Calculated properties

1. monoclinic ZrO2 in P21/c, F on O's site next to Ge on Zr's site, charge 0, spin 1/2, on the O site with 3 Zr at a mean 2.09 Å, about C1 symmetry, nucleus: Zr with 7 O at 2.06 to 2.28 Å, 3.74 Å from the atom with the most spin: DD-PBE0 on HSE06 geometries (remark: this charge is never the stable one) quadrupole coupling eQVzz/h of ⁹¹Zr -20.9 MHz, net spin on the atom (in its Voronoi cell) 0.004 electrons